amorphous form of InGaZnO4, O atom (bonded to 1 In, 1 Ga and 2 Zn; 3.76 Å from the defect) at an O vacancy holding two H (charge +2; as one H on metal and a hydroxyl; the missing O was bonded to 2 In, 1 Ga and 1 Zn; nearest metals In at 2.0 Å, Zn at 2.1 Å, Ga at 2.3 Å, In at 2.8 Å and Zn at 3.2 Å); LAK on r²SCAN geometries (remark: such values missed their lab check; a learned potential made the glass); quadrupole coupling C_Q of ¹⁷O: -2.69 MHz